Simulation summary

Crystal; System; Theory; Remark; Result
CH2OH adsorbed on Mo(321) precovered with 6.3 Br per nm²; 1.11 nm² cell; r2SCAN+rVV10//rev-vdW-DF2; "the same calculation in rev-vdW-DF2 missed its lab check on clean surfaces; the layer rearranges into a higher form than its reference, and a lower one may exist"; "formation energy (gas-phase references: CH4, H2O, H2) 1.11 eV; change in adsorption energy relative to the clean surface (positive = weaker binding) 0.87 eV"
Ti replacing Si near the interface of Si4O5N2 on Si(001); 1.5 Å into the amorphous Si4O5N2 from interface 2, at a site bonded to 1 N + 3 O, Fermi level at the VBM of Si, against hcp Ti and Si; r²SCAN; "one site in one model; not checked against measurements"; formation energy of the 0 charge state -0.05 eV
SiHCl2 adsorbed on the Br-precovered (6.5 nm⁻²), Si-terminated (112) surface of tetragonal MoSi2; slab area 1.24 × 10⁻¹⁴ cm² per cell; RPBE//rev-vdW-DF2; "the same calculation in rev-vdW-DF2 missed its lab check on clean surfaces; the surface itself rearranges; the layer rearranges into a higher form than its reference, and a lower one may exist; the layer has a lower arrangement that the search missed"; formation energy (gas-phase references: HCl, SiH4, H2) -0.02 eV
Hf(HCl)CpNCl2 adsorbed on Hf/N-terminated HfN(100); -; rev-vdW-DF2; "this method missed its lab check; an adsorbate's ring lies on the surface, and has nearly left its metal; some starts fell apart, so it may be short-lived"; formation energy relative to Hf(s), CH4(g), HCl(g), NH3(g) and H2(g) -1.92 eV
Al_Si near the interface of the SiO2-capped polar faces of Al0.25Ga0.75N; 1.3 Å into the amorphous SiO2 from interface 2, the N face, (000-1), of Al0.25Ga0.75N against SiO2, at a site bonded to 1 N + 3 O, Fermi level at the VBM of Al0.25Ga0.75N, against fcc Al and Si; HISS; "one site in one model; a hybrid's energy for a metal is a doubtful reference; not checked against measurements"; "formation energy of the +1 charge state 0.23 eV; formation energy of the 0 charge state 1.45 eV; formation energy of the -1 charge state 2.46 eV"
Ti(cyclo[CCHCHCHCH])Cp adsorbed on Si/Ti-terminated C54-TiSi2(131) (axes a < b < c); -; rev-vdW-DF2; "this method missed its lab check; an adsorbate's ring lies on the surface, and has nearly left its metal"; formation energy referenced to solid Ti and gas-phase CH4 and H2 7.67 eV
Cu on Si's site near the interface of pseudomorphic Si0.75Ge0.25 on Si(001); 2.0 Å into the Si from interface 1, at a site bonded to 4 Si, Fermi level at the VBM of Si0.75Ge0.25, against fcc Cu and Si; HISS; "one site in one model; a hybrid's energy for a metal is a doubtful reference; not checked against measurements"; "formation energy of the +1 charge state 3.17 eV; formation energy of the 0 charge state 3.08 eV; formation energy of the -1 charge state 3.45 eV; formation energy of the -2 charge state 4.27 eV; formation energy of the -3 charge state 5.60 eV"
N_O point defect close to the interface of amorphous Al2O3 on amorphous In3GaZn2O8; 0.2 Å into the amorphous Al2O3 from interface 1, at a site bonded to 3 Al, Fermi level at the VBM of amorphous In3GaZn2O8, against N2 molecules and O2 molecules; r²SCAN; "one site in one model; not checked against measurements"; "formation energy of the +1 charge state 4.66 eV; formation energy of the 0 charge state 5.32 eV; formation energy of the -1 charge state 5.95 eV"
Zn_Hf point defect close to the interface of amorphous HfO2 on amorphous InGa3Zn2O8; depth 1.3 Å in a-HfO2 from interface 2, CN(O) = 6, EF at the a-InGa3Zn2O8 VBM, chemical potentials from hcp Zn and hcp Hf; HSE; "one site in one model; not converged with the cell's size; a hybrid's energy for a metal is a doubtful reference; not checked against measurements"; "formation energy of the +2 charge state 6.58 eV; formation energy of the -2 charge state 12.33 eV"
interstitial O near the interfaces of ZrO2 over SiO2 on Si(001); 0.9 Å into the amorphous SiO2 from interface 1, the upper (001) face of Si against SiO2, bonded to 2 Si at charge +1, bonded to 2 Si at charge -2, Fermi level at the VBM of Si, against O2 molecules; r²SCAN; "one site in one model; its rebonding leaves an atom further out short of a bond; the defect moves or rebonds away from this site; not converged with the cell's size; not checked against measurements"; "formation energy of the 0 charge state -1.65 eV; formation energy of the -1 charge state -1.06 eV"
Rh(C2H4) adsorbed on Al/Rh-terminated RhAl(110) precovered with 5.9 AlCl per nm²; 1.01 nm² cell; optB88-vdW//rev-vdW-DF2; "the same calculation in rev-vdW-DF2 missed its lab check on clean surfaces; an adsorbed state may be short-lived"; "formation energy referenced to solid Rh and gas-phase CH4 and H2 0.24 eV; change in adsorption energy relative to the clean surface (positive = weaker binding) -1.65 eV"
interstitial chlorine in amorphous indium zinc oxide (In:Zn = 1:3); at a site where it rests at charge -1 as a chloride ion, with Cl bonded to Zn at 2.43 Å, Zn at 2.71 Å, Zn at 2.72 Å, In at 2.79 Å, Fermi level at the conduction band minimum, against ½Cl2; HSE; "a learned potential made the glass; not checked against measurements; one site in one model; includes a lasting rearrangement of the glass"; energy required to form the defect in charge state -1 -0.17 eV
interstitial O near the interface of amorphous HfO2 on amorphous InGaZnO4; 1.1 Å into the amorphous HfO2 from interface 2, bonded to 1 Hf + 1 O + 1 Zn at charge +2, bonded to 3 Hf at charge -2, Fermi level at the VBM of amorphous InGaZnO4, against O2 molecules; HISS; "one site in one model; its depth differs with its charge; not checked against measurements"; "formation energy of the +2 charge state -2.34 eV; formation energy of the +1 charge state -0.36 eV"
MeCp adsorbed on Al-terminated D023-ZrAl3(110); -; r2SCAN+rVV10//rev-vdW-DF2; the same calculation in rev-vdW-DF2 missed its lab check; E_form using CH4 gas and H2 gas as references 6.08 eV
SiCl2SiCl3/HfSi(210) (Si termination, lattice parameters b < c < a); -; rev-vdW-DF2; "this method missed its lab check; some starts fell apart, so it may be short-lived"; formation energy (gas-phase references: HCl, SiH4, H2) -6.33 eV
Ge on Si's site near the interface of HfO2/SiO2 on Si(001); 1.2 Å into the amorphous SiO2 from interface 2, the first interface of SiO2 with HfO2, at a site bonded to 4 O, Fermi level at the VBM of Si, against Ge and Si; r²SCAN; "one site in one model; includes a wider rearrangement of the stack; not checked against measurements"; "formation energy of the -1 charge state 4.74 eV; formation energy of the -2 charge state 4.50 eV"